Within PBEsol ΔSCF on r2SCAN+rVV10 geometries, a C atom (bonded to H and 2 C; one of 2 alike) of intact adsorbed (1,3-cyclohexadiene)(methylcyclopentadienyl)iridium on p(2×2)-O/Ir(111) (0.25 ML, fcc hollow) (surface coverage 0.98 nm⁻²) (remark: its lab check passed, but had no case like this; partly dissociated, with a bond stretched by over 18%; a bond of the surface opens) is found to have a C 1s binding energy (referenced to the Fermi level, calibrated to one measured line) of 283.29 eV.
Within optB88-vdW on rev-vdW-DF2 geometries, an ordered monolayer of the phosphonic acid C6H7O3P (R-PO(OH)2 → RPO3* + H2, R = phenyl) on (111) face of bare rhodium (1-molecule cell, 3.22 molecules/nm²) (remark: not checked against measurements) is found to have a reaction energy per molecule relative to the uncoated surface and gas-phase molecules (negative = favorable) of -1.33 eV.
Within HSE06, Ag on Si's site in Si2CN4 (Aea2) is found to have a dNN(Ag–N) at q = -2 of 2.04 Å, a displacement of Ag from the lattice site in charge state -2 of 0.64 Å, a dNN(Ag–N) at q = -3 of 2.15 Å and a displacement of Ag from the lattice site in charge state -3 of 0.79 Å.
An N atom (bonded to H and 2 C, and to Hf of the surface) of intact adsorbed HNMe2 on HfO₂(-111) (monoclinic, fluorinated, F coverage 18.3 nm⁻²) (surface coverage 0.76 nm⁻²) was studied in HSE06 ΔSCF on r2SCAN+rVV10 geometries (remark: not checked against measurements; the surface is metastable, as it has a lower form; a bond of the surface opens), where its ΔBE(N 1s) relative to N bonded to H and 2 C in gas-phase HNMe2 equals 1.37 eV.
Within r2SCAN, the recoil ejection of SiO2 from the surface of Si₀.₅Ge₀.₅ (100) (2×1) dimer-reconstructed surface, one H per dimer atom, with 1.6 extra O/nm² (kick along the outward normal to the group SiO2 as a whole with ligands that it shared with its neighbours, which has 1 Si-Si, 1 Si-Ge and 2 O-Si bonds to the surface and whose Si lies 2.70 Å below the highest atom, 1.22 nm² cell at 0 K) (remark: Bader's method divides the host's own bonds unreliably) is found to have a pre-recoil Bader charge QB of the Si that receives the kick of 1.84 e, an avg. Bader charge (bonded Ge neighbors, pre-kick) of -0.07 e and an avg. Bader charge (bonded Si neighbors, pre-kick) of 0.97 e.
wurtzite AlN co-doped with Mg (8.33% of cation sites) and Zr (8.33% of cation sites) ((0001) film, -2% biaxial strain, one Al₄₀Mg₄Zr₄N₄₈ SQS, lowest-barrier unconstrained switching path found, 48 f.u.) was studied in HSE06 on r2SCAN+rVV10 geometries (remark: not checked against measurements), where its switching barrier Eb equals 86.0 meV per formula unit.
Within rev-vdW-DF2//r2SCAN+rVV10, the removal of one surface atom as SrF2(g) on rearranged form of hydroxylated tetragonal SrTiO3(001), SrO-ended, with OH that bridge two Sr and lattice OH, after adsorbing 5.0 HF per nm² (1.21 nm² cell) (remark: not checked against measurements; a rebuilt layer, which a real surface needn't reach; an upper bound) is found to have an E_removal (easiest site found, any ligands from the surface) of 4.15 eV.
Within DD-RSH-CAM, a Mn_{B} center in BN (F-43m, No. 216) (remark: less sure for a partly filled d or f shell; this method missed its lab check) is found to have an ε(2+/+) − Ev of 0.46 eV, an Ec − ε(2+/+) of 6.08 eV, an ε(+/0) − Ev of 1.62 eV, an Ec − ε(+/0) of 4.92 eV, an ε(0/−) − Ev of 3.02 eV and an Ec − ε(0/−) of 3.52 eV.
Within ωB97M-V//ωB97X-D3(BJ), gaseous CrCp(OH) (name: (cyclopentadienyl)(hydroxo)chromium) is found to have a ΔE for cation relaxation from the neutral equilibrium structure of -0.58 eV.
The Al_{Zr}–Fᵢ center in baddeleyite (ZrO₂) (charge -1, spin 1/2, about C1 symmetry, nucleus: O with 3 Zr at 2.06 to 2.15 Å, 2.49 Å from the atom with the most spin) was studied in DD-PBE0 on HSE06 geometries (remark: this charge is never the stable one), where its ¹⁷O Fermi contact term equals -6.18 MHz, its anisotropic part b of the ¹⁷O hyperfine interaction (A∥ = a_iso + 2b) equals -6.22 MHz, its ¹⁷O CQ equals -1.02 MHz and its Voronoi atomic spin population ρ equals 0.034 electrons.
subsurface interstitial O under the TiN(100) surface (the most weakly bound atom of an adsorbed layer of 9.8 O atoms/nm² (7 per cell), with the others left on the surface, most stable site 2.15 to 4.3 Å deep) was studied in BEEF-vdW on rescaled rev-vdW-DF2 geometries (remark: the same calculation in rev-vdW-DF2 missed its lab check on pure metals; metastable, as a structure with a displaced host atom lies over 1 eV lower; reference state: metastable, as a structure with a displaced host atom lies over 1 eV lower), where its energy referenced to oxygen adsorbed on the surface equals 3.15 eV.
Within G0W0@ωB97X-D3(BJ)//ωB97X-D3(BJ), gaseous Zn(SiCl3)Cl (name: chloro(trichlorosilyl)zinc) (remark: not checked against measurements) is found to have a binding energy of occupied level 14 counted down from the HOMO, degenerate levels counted once of 26.6 eV.
bromine replacing one titanium atom 2.8 Å below the C54 TiSi₂(131) surface terminated by silicon and titanium (lattice parameters a < b < c, Br moves off the lattice site on relaxation) was studied in BEEF-vdW on rescaled rev-vdW-DF2 geometries (remark: the same calculation in rev-vdW-DF2 missed its lab check on pure metals; a host atom moved far off its site; metastable, as a structure with a displaced host atom lies over 1 eV lower), where its energy to replace one titanium atom with bromine, referred to gaseous HBr less half a molecule of H₂ and to solid titanium equals 5.62 eV.
SiH₃Cl* ⟶ SiH₂Cl* + H* on a 10.1 nm⁻² F-precovered, Si-terminated RhSi(011) surface (MnP type, b < a < c) (slab area 1.58 × 10⁻¹⁴ cm² per cell) was studied in rev-vdW-DF2 (remark: this method missed its lab check on clean surfaces' barriers; the layer has a lower arrangement that the search missed; the saddle has no imaginary mode on a rigid slab; the surface itself rearranges; counts from the reactant's rearranged layer; may include a further rebuilding of the surface; any barrier to entering the layer is left out; the saddle is mainly another motion than the bond's breaking), where its transition-state energy referenced to the vapour-phase reactant equals -0.48 eV.
Within RPBE//rev-vdW-DF2, CH₃NH* dissociation into CH₃N* + H* on ScSi(010) (Sc/Si termination, c < a < b setting) (remark: not checked against measurements) is found to have a reaction energy relative to isolated adsorbed species, without coadsorbate interactions of 0.70 eV.
Within r2SCAN, a Ga atom (bonded to 5 O at 1.86 to 2.09 Å) in indium gallium oxide (amorphous, 2 In per 1 Ga) (non-defective cell, melt-quench realization 6) (remark: such values missed their lab check; a learned potential made the glass; the sign means little, as η is near 1) is found to have a ⁷¹Ga QCC (C_Q) of -10.5 MHz and an EFG asymmetry parameter η of 0.92.
the reaction Hf(MeCp)(CH3)* → Hf(CH3)* + (MeCp)* on Si-terminated HfSi(210) (axes b < c < a) was studied in r2SCAN+rVV10//rev-vdW-DF2 (remark: this method puts whole depositions too far uphill), where its reaction energy relative to isolated adsorbed species, without coadsorbate interactions equals 1.71 eV.
Within r2SCAN+rVV10, one H2 molecule in As₂Se₃ in non-crystalline form (at the bottleneck of one simulation cell, centered 2.2 Å from the nearest atom of the unperturbed glass, shortest guest–host contact H···Se 2.59 Å) (remark: not checked against measurements; a learned potential made the glass; a lower path may be missing) is found to have an activation energy for permeation, from the gas phase to the top of the easiest path through the glass of 0.53 eV, a bottleneck energy of the easiest diffusion path through the glass, relative to the most stable site of 0.61 eV and a ΔZPE (permeation barrier) of 0.09 eV.
An Auᵢ center in FeSi-type RuSi was studied in HSE06 (remark: an unsure finite-size correction; a lower state may be missing; spin-orbit coupling matters here, and is left out; less sure for a partly filled d or f shell; a charge may not be stable; this method missed its lab check), where its ε(+/0) − Ev equals 0.24 eV, its Ec − ε(+/0) equals 0.50 eV, its ε(0/−) − Ev equals 0.45 eV and its Ec − ε(0/−) equals 0.29 eV.
Within rev-vdW-DF2, HCHO* decomposition to HCO* + H* over Mo(110) in the presence of coadsorbed ethylcyclopentadienyl (EtCp) at 2.3 nm⁻² (slab area 1.75 × 10⁻¹⁴ cm² per cell) (remark: this method missed its lab check on clean surfaces' barriers; the clean surface's cell may differ in width) is found to have a TS energy shift, covered minus clean surface, gas-referenced of 0.31 eV.
Within r2SCAN+rVV10, one Kr atom in organosilicate glass (SiCOH) with CH3/Si = 1 (Si₂₂C₂₂O₃₃H₆₆ model) (at the saddle point of the hop through one cell's limiting aperture, centered 1.63 Å from the closest atom of the undeformed glass, nearest contact Kr–H 2.71 Å) (remark: the glass is a bond-switching model) is found to have a rigid-host harmonic ω_max of the guest of 90 cm^-1 and a 2nd highest harmonic normal-mode frequency of the gas species with the glass network fixed of 70 cm^-1.
Within optB88-vdW on rev-vdW-DF2 geometries, an ordered monolayer of the carboxylic acid C7H5F9O2 (R-COOH → RCOO* + H*, R = 1H,1H,2H,2H-perfluorohexyl, H* on a surface anion) on unmodified GaN (10-10) surface (1-molecule cell, 2.03 molecules/nm²) (remark: this kind of calculation missed its lab check; such changes were mostly too negative) is found to have a surface-dipole contribution to the work function change on coating (vacuum-level step, no band bending) of -0.08 eV.
Within rev-vdW-DF2, the decomposition of adsorbed TaBr₅ to adsorbed TaBr₄ and adsorbed Br on aluminum-terminated Al₃Ta(110) with 17.2 preadsorbed aluminum atoms per square nanometer (slab area 1.4 × 10⁻¹⁴ cm² per cell) (remark: this method missed its lab check on clean surfaces' barriers; the saddle has no imaginary mode on a rigid slab) is found to have a forward activation barrier from the adsorbed reactant of 0.20 eV, a transition-state energy referenced to the vapour-phase reactant of -1.15 eV and a TS energy shift, covered minus clean surface, gas-referenced of 1.08 eV.
The C-N pair (C off-centre on a vacant Ni site and N off-centre on a vacant Ni site) in NiSi (Pnma, No. 62) (MnP structure type, 96-site cell, pair separation 2.80 Å (site separation 2.65 Å), no common host neighbour, C with 4 Si neighbours, N with 3 Si and 1 Ni neighbours) was studied in PBEsol on rescaled r2SCAN geometries (remark: not checked against measurements; may include binding to the vacancies beside the guests; the interaction reaches far, so further shells and periodic images may matter), where its binding energy of the complex (positive if association is favoured) equals 1.165 eV.
Within HSE06, the C_{Si}–Si_{C} center in 4H-SiC (4H polytype, charge +1, spin 1/2, on the hexagonal site of C and the quasi-cubic site of Si, about Cs symmetry, nucleus: Si with 3 C at 1.85 to 1.87 Å and 1 Si at 2.26 Å, 2.26 Å from the atom with the most spin, mean of 2 alike) is found to have a Voronoi atomic spin population ρ of 0.100 electrons, a s contribution to the site's PAW-sphere spin magnetisation of 0.002 electrons, a p contribution to the site's PAW-sphere spin magnetisation of 0.046 electrons and a d contribution to the site's PAW-sphere spin magnetisation of 0.013 electrons.
Within r2SCAN, an O atom (neighbours Ga at 1.87 Å (which has 5 O), In at 2.09 Å (5 O), In at 2.12 Å (5 O); 2.28 Å from the defect) at an O vacancy (charge +2; the missing O was bonded to 2 In and 2 Ga; nearest metals Ga at 2.0 Å, Ga at 2.1 Å, In at 2.4 Å, In at 2.5 Å and Ga at 3.2 Å) in indium gallium oxide (amorphous, 1 In per 1 Ga) (remark: not checked against measurements; a learned potential made the glass; without the cell's charged background, about 0.2 eV higher per unit of positive charge; with the core hole its sign may differ) is found to have an initial-state oxygen 1s core-electron binding energy minus its mean value in the film without defects of -0.14 eV and an O 1s binding energy shift without final-state effects, relative to the same atom in the absence of the defect of 0.58 eV.
A C atom (in C9H17N2Zr; bonded to 3 H and N; one of 4 alike) of the adsorbed product of the step ZrCp(NMe2)3 → Zr(C5H5)(NMe2)2* + NMe2* on adsorbate-free wurtzite-type ZnO(10-10) (surface coverage 0.75 nm⁻²) was studied in r2SCAN ΔSCF on r2SCAN+rVV10 geometries (remark: its lab check passed, but had no case like this; the product may have lower forms), where its C 1s BE (vs. E_vac of the adsorbate-free surface, one-point calibration to experiment) equals 290.71 eV.
Within HISS, an O vacancy with added N near the interface of HfO2/SiO2 on Si0.75Ge0.25(001) strained to Si (on the amorphous SiO₂ side, 0.1 Å from interface 1 between SiO₂ and the top (001) face of Si₀.₇₅Ge₀.₂₅) (remark: one site in one model; not checked against measurements) is found to have an energy required to remove the N atom to a free neutral atom at fixed defect charge 0 of 4.99 eV, an energy required to remove the N atom to a free neutral atom at fixed defect charge -1 of 7.93 eV, an Eb vs. free N atom (EF = EV of Si₀.₇₅Ge₀.₂₅, positive when bound) of 4.99 eV, a binding energy relative to an isolated N atom with the Fermi level at midgap of Si₀.₇₅Ge₀.₂₅ (positive = bound) of 5.36 eV and a binding energy with respect to free atomic nitrogen for a Fermi level at the Si₀.₇₅Ge₀.₂₅ conduction-band edge (positive means favourable) of 5.95 eV.
an isolated Hf adatom at the B-type step (triangular microfacet) on Cu(111) was studied in transition-state theory on r2SCAN+rVV10 (remark: this method missed its lab check on barriers; the adatom is metastable, as it's lower once it enters or rearranges the surface; the prefactor is assumed, and may be tenfold off; only a scale, as the barrier is under 3 kT), where its exchange rate per path for step descent at 25 °C equals 1.1e+11 s⁻¹, its exchange rate per path for step descent at 100 °C equals 1.9e+11 s⁻¹, its exchange rate per path for step descent at 250 °C equals 3.6e+11 s⁻¹ and its exchange rate per path for step descent at 400 °C equals 5e+11 s⁻¹.
Within harmonic transition-state theory on RPBE//rev-vdW-DF2, the reaction Cu(dmap)2* → Cu(dmap)* + dmap* on Al-terminated θ-CuAl2(001) precovered with 21.9 Cu per nm² (1.83 nm² cell, dmap: 1-dimethylamino-2-propoxide) (remark: the surface itself rearranges; a bond is so stretched that an adsorbate may be little more than its pieces; the layer has a lower arrangement that the search missed; the saddle has no imaginary mode on a rigid slab; the layer rearranges into a lower form than its reference; the layer is metastable; may be too fast, as any rise to the separated fragments isn't counted) is found to have a log10 k_fwd (s⁻¹) at 200 °C of 9.7, a log10 k_fwd (s⁻¹) at 300 °C of 10.1 and a log10 k_fwd (s⁻¹) at 400 °C of 10.4.
Within r2SCAN+rVV10, the band of the bend of OH bonded to Al and Hf (the higher in wavenumber of 2 such; one mode per cell) at the reacting site after the step O-H* + HfCl4 → O-HfCl3* + HCl on hydroxylated α-Al₂O₃(1-102) surface with 4.1 terminal and 4.1 bridging OH groups per nm² (computational cell 1.2 nm² in area) (remark: such values missed their lab check in r2SCAN+rVV10; the product may have lower forms) is found to have a harmonic vibrational wavenumber ν̃ of 986 cm^-1 and a harmonic frequency ω of the deuterated analog (D for H) of 748 cm^-1.
F on O's site next to Hf on Y's site in cubic Y2O3 (Ia-3) (in its lowest form at each charge) was studied in HSE06 (remark: the pair may not be bound; not checked against measurements), where its lowest eigenvalue of the elastic dipole tensor in charge state +2, with the Fermi level at the VBM (positive for lattice expansion) equals -5.1 eV, its middle eigenvalue of the elastic dipole tensor, charge state +2, EF at the valence band maximum (positive for lattice expansion) equals -4.7 eV and its largest principal value of the elastic dipole tensor in charge state +2 with the Fermi level at the VBM (positive for lattice expansion) equals -3.5 eV.